crystal, symmetry, system, functional, remark, E_vac − E_CBM [eV]
indium(III) arsenide, -, "(110) slab, thickness ~9 Å, P replacing the outermost As atoms", LDA, -, 4.48
silicon dioxide, -, "(001) slab, thickness ~9 Å, S replacing the outermost O atoms", PBEsol, -, 4.18
chromium phosphorus tetrasulfide, No. 12, "isolated sheet, 2L", r2SCAN, -, 4.88
Pb3S2Se(11-20) surface, No. 164, film thickness 4.2 Å, BLYP, -, 2.89
AgInI4, No. 10, "isolated sheet, number of layers: 1", PBE+D3(BJ), -, 4.79
cubic cesium tin(IV) bromide(111) surface, -, film thickness 18.7 Å, RPBE, -, 4.54
W2MoTeS3Se2, -, isolated sheet, revTPSS, doubtful, 3.42
CuInPI, R3m, "(11-20) surface, 10.3 Å film", PBEsol, -, 3.82
ordered Sc0.8In0.2N(001) surface, No. 87, film thickness 4.5 Å, rev-vdW-DF2, -, 2.62
KMgBi, -, "(100) slab, thickness t ≈ 7 Å (ordered-cell indices)", r2SCAN, -, 3.01
BaSrO2, -, "(11-20) film, about 8 Å thick ({110} on the underlying cubic axes)", PBE, -, 1.22
KF, Fm-3m, "(001) surface, 13.5 Å film", TPSS, -, 0.63
Ga3Te2Se, -, isolated sheet, LDA, -, 3.74
ordered SnS1.5Se0.5, -, isolated sheet, HSE06@PBE, -, 4.95
SiP, -, sheet, optB88-vdW, -, 4.05
ordered W0.5Mo0.5Te2, No. 51, "isolated sheet, number of layers: 1", PBE0@PBE, -, 3.00